Computed values

r²SCAN+rVV10 run on C4H9NOS2 in P-1 finished: density = 1.53 g/cm^3
r2SCAN run on Ti6AlGe in P-6m2 finished: σ_abs/V for a small spherical nanoparticle in water at λ = 400–700 nm = 14 μm²/μm³, σ_abs/V for a small spherical nanoparticle in water at λ = 700–1350 nm = 4.9 μm²/μm³
r2SCAN run on ScZr3Ir2 in Pmc2_1 finished: L* value = 74, redness (a*) = 2, CIELAB b* (+ yellow, − blue) = 3, CIELAB chroma C* = 3
r²SCAN+rVV10 run on Sr2ZnAs in Amm2 finished: bulk modulus K = 41 GPa